With transition-state theory on r²SCAN+rVV10 (no better than guessing on published processes), we obtain for the initial uptake of methoxo(methyl)bis(methylcyclopentadienyl)hafnium with no inhibitor on bare Cu(111) against bare a-HfO<sub>2</sub> (P<sub>prec</sub> = 10 Pa) (remark: this method missed its lab check on sticking probabilities; first steps on ideal surfaces, not a film's selectivity; one patch of a glass that a learned potential made; the limits are for a further step that takes 1 s or no time; this approach missed its lab check on selectivity; uptake on Cu(111) may be too high; uptake on bare HfO2 may be too high) a lower bound of log₁₀(r<sub>A</sub>/r<sub>B</sub>) with A = Cu(111) and B = bare HfO<sub>2</sub> at 150 °C of -5.3, a lower bound of log₁₀(r<sub>A</sub>/r<sub>B</sub>) with A = Cu(111) and B = bare HfO<sub>2</sub> at 250 °C of -5.9, a lower bound of log₁₀(r<sub>A</sub>/r<sub>B</sub>) with A = Cu(111) and B = bare HfO<sub>2</sub> at 350 °C of -6.1, an upper bound on log10 of the ratio of the uptake rate on Cu(111) to that on bare HfO<sub>2</sub> at 150 °C of -0.1, an upper bound on log10 of the ratio of the uptake rate on Cu(111) to that on bare HfO<sub>2</sub> at 250 °C of -0.9 and an upper bound on log10 of the ratio of the uptake rate on Cu(111) to that on bare HfO<sub>2</sub> at 350 °C of -1.9.